Crystal; Case; Method; Result
Ti(NH3)Cl3* dissociation into TiCl3* and NH3* on the N/Ti-terminated TiN(100) surface; -; RPBE//rev-vdW-DF2; ETS − EIS, with the adsorbed reactant as initial state 0.51 eV
hydroxylated (-111) face of monoclinic-phase ZrO2 bearing 4.5 bridging OH groups per square nanometer; "C atom (bonded to O and Mo; one of 6 alike) of intact adsorbed Mo(CO)6, θ = 0.75 nm⁻²"; r2SCAN+rVV10; "bond distance R(C–O) 1.14 Å; bond distance R(C–Mo) 2.06 Å; height above the topmost non-hydrogen atom of the adsorbate-free surface 2.5 Å"